Calculated properties

C15b MgLuNi4 by DFT-HSE06 -> theoretical band gap 0.00 eV
Ba2InP2 [Cmc21], +1.5% equibiaxial strain in (001) by DFT-PBEsol -> total energy per atom referenced to zero strain 1.841 meV atom⁻¹, average in-plane stress (tensile positive) 0.659 GPa
Al7N2P3As2 [R3m] by HLE16 (remark: doubtful: the gap is so narrow that the bands may be inverted) -> hole eff. mass (directional harmonic avg.) 0.360 m_e
GaPbBi2 [Fm-3m], fixed GaSnBi2 cell by DFT (LDA) (remark: doubtful) -> density of states within about 0.2 eV of the Fermi energy 0.626 states/eV per atom, mean carrier speed at the Fermi energy 9.643 10⁵ m/s
MgTa2B6 [P6/mmm] by DFT-HSE06 (remark: doubtful: it includes the strain energy of another functional's geometry) -> formation enthalpy -0.62 eV/atom
Al2Co [I41/amd] by SG4 -> density of states within about 0.2 eV of the Fermi energy 0.584 states/eV per atom
Ca3Ag3SbP2 [P-6] by DFT-PBEsol (remark: without LO-TO splitting) -> highest Γ-point phonon frequency 246 1/cm
Ir3Si [I4/mcm] by LAK (remark: doubtful: the average over energy may be far from the value at the Fermi level itself, and can even change the other way) -> density of states within about 0.2 eV of the Fermi energy 0.509 states/eV per atom